DFT results

| Formula | Space group | System | Functional | Remark | Result |
|---|---|---|---|---|---|
| ZrAlMoN3 | I4mm | (110) surface, 6.5 Å film | GGA-PBEsol | doubtful | electronic density of states near the Fermi level (within about 0.2 eV) 0.401 states/eV per atom |
| MgIr2In | Fm-3m | (110) surface, 4.5 Å film | optB88-vdW | doubtful: it includes the strain energy of another functional's geometry | surface formation energy 1.75 J/m^2 |
| Au$_{2}$Pt$_{3}$ | - | (0001)-oriented slab, ~12 Å thick ({111} of the parent cubic lattice) | GGA-PBEsol | - | E$_{vac}$ − E$_{F}$ 6.04 eV |
| CoO$_{6}$RhSr | P312 | neutral Sr$_\text{i}$, 27-atom supercell | TM | doubtful: the average over energy may be far from the value at the Fermi level itself, and can even change the other way | electronic density of states near the Fermi level (within about 0.4 eV) 0.605 states/eV per atom; degree of spin polarisation around E$_{F}$ -23.20 % |
| GaInLa$_{2}$O$_{6}$ | P2$_{1}$/c | - | HSE | - | calculated band gap E$_{g}$ 4.93 eV |
| Ca3BSbO3 | P63/mmc | Ge substituting for B, 1 in 6 | M06-SX | - | calculated width of the largest electronic gap close to E$_{F}$ 1.764 eV; calculated HOMO-LUMO gap 0.842 eV; total spin moment m$_{s}$ of the cell 1 μB; maximum atom-resolved spin moment 0.239 μB |
| BiSb3Te6 | Pm | sheet, 2 layers | r2SCAN+D3(BJ) | - | conduction band minimum below the vacuum level 4.27 eV |
| Ga2S2Te | R-3m | - | DFT-LDA | - | bulk modulus B$_{0}$ 48 GPa |
| Au$_{2}$InLu$_{2}$ | P4/mbm | - | HSE | doubtful | electronic density of states near the Fermi level (within about 0.2 eV) 0.464 states/eV per atom |
| Cs$_{2}$HSbSn | P$\bar{1}$ | neutral Cu$_\text{i}$, 30-atom supercell | r²SCAN | - | maximum displacement of a host atom from its unrelaxed position 0.981 Å |
| HgSSe$_{2}$Zn$_{2}$ | Cm | - | HSEsol | - | calculated width of the largest electronic gap close to E$_{F}$ 1.310 eV; calculated HOMO-LUMO gap 1.310 eV |
| CdCl$_{6}$CsV | P312 | neutral Xe$_\text{i}$, 27-atom host supercell, chemical potentials taken from the elemental phases | PET-OMat-S (machine-learned potential) | - | formation enthalpy 1.23 eV |
| NaCl-type AsNp | - | - | HSE | - | net magnetization 1.89 Bohr magnetons per atom |
| Cd$_{3}$O$_{8}$Sn$_{2}$Zn | Pm | neutral Vac$_\text{Sn}$ (site 2 of 2), 28-atom supercell | DD-r2SCANH | - | total spin moment m$_{s}$ of the cell 4 μB; maximum atom-resolved spin moment 0.764 μB |
| Cu$_{4}$GeSnTe$_{6}$ | Cm | - | GGA-PBEsol | - | E$_{form}$ -0.08 eV atom⁻¹ |
| F$_{5}$ScSn | C2/c | neutral Vac$_\text{Sn}$, 28-atom supercell | HISS | - | calculated width of the largest electronic gap close to E$_{F}$ 4.427 eV; calculated HOMO-LUMO gap 4.427 eV |
| haydeeite (Cl$_{2}$Cu$_{3}$H$_{6}$MgO$_{6}$) | - | - | PBE0-1/3 | - | calculated HOMO-LUMO gap 6.102 eV; maximum atom-resolved spin moment 0.777 μB |
| NNbO$_{3}$Zr(100) surface | P2$_{1}$ | 10.0 Å thick | GGA-PBEsol | - | calculated lowest direct band-gap energy E$_{dir}$ 2.560 eV |
| WMoS3Se | C2/m | sheet, 3 layers | rVV10 | - | cleaving energy 0.48 J/m^2 |
| Ca3Hf2TaN6 | C2/m | (100) surface, 13.9 Å film | GGA-PBEsol | - | surface formation energy 1.15 J/m^2 |
| Co$_{2}$NbSc | P4/mmm | - | PBEsol+SOC | - | electronic density of states near the Fermi level (within about 0.2 eV) 1.099 states/eV per atom; maximum atom-resolved spin moment 0.780 μB; maximum absolute site-resolved orbital moment m$_{orb}$ 0.038 μB |
| AuNb$_{2}$V(110) surface | P4/mmm | 9.1 Å thick | HSE | doubtful: it includes the strain energy of another functional's geometry | surface formation energy 1.98 J/m^2 |
| B$_{4}$H$_{16}$LiY | P$\bar{4}$2m | - | r2SCAN+D3(BJ) | - | cell length a 6.090 Å; c-axis length 5.452 Å |
| InScTe$_{3}$ | Cmc2$_{1}$ | nanosheet, 1L | HSE03 | - | conduction band minimum below the vacuum level 4.45 eV |